DFT results

Li2MgGeO4 (Pmn21) was studied in DFT (r2SCAN), where its energy of formation equals -2.36 eV per atom.
Within DFT (r2SCAN), the cubic NNb$_{3}$Zn$_{3}$(311) surface (Fd-3m) is found to have a surface energy of 2.28 J/m².
the tetragonal F$_{5}$Pb$_{2}$Rb(110) surface (I4/mcm) was studied in r2SCAN+rVV10, where its surface energy equals 0.20 J/m².
orthorhombic HgS$_{2}$SeZn$_{2}$ (Cmc2$_{1}$) was studied in G0W0 with spin-orbit coupling, where its calculated band gap equals 2.05 eV.
spinel nickel orthogermanate was studied in r2SCAN+U, where its shear modulus equals 91.4 GPa and its Young's modulus equals 239 GPa.
Within a learned potential, Reuss's bound at 300 K, on a structure that the potential relaxed and DFT didn't, tetragonal BaCu$_{2}$O$_{2}$ (I4$_{1}$/amd) is found to have a Reuss bulk modulus at 300 K by a learned potential of 69.9 GPa.
Within DFT (r2SCAN), tetragonal AgAl$_{2}$NaSe$_{4}$ (I-4) is found to have a shear modulus of 14 GPa and a Young's modulus of 38 GPa.
Within DFT (r2SCAN), tetragonal Fe$_{4}$Ge$_{7}$Hf$_{4}$ (I4/mmm) is found to have a largest atomic moment of 2.24 μB, a magnetisation of 0.00 T, a size of the spin polarisation at Fermi level of 0.00 % and a lead of parallel spins over the best other order of -53 meV per magnetic atom.
Within DFT (r2SCAN), the antiperovskite Co$_{3}$CuN(100) surface is found to have a surface energy of 2.02 J/m².
Within DFT (r2SCAN), trigonal CaCd$_{2}$P$_{2}$ (P-3m1) is found to have a net moment of 0.00 μB per atom.
Within r2SCAN+rVV10, rhombohedral lithium trichlorostannate (R3c) is found to have a volume of 24.3 Å³ per atom.
Within DFT (r2SCAN), tetragonal indium orthoarsenate (I4$_{1}$/a) is found to have a bulk modulus of 162 GPa.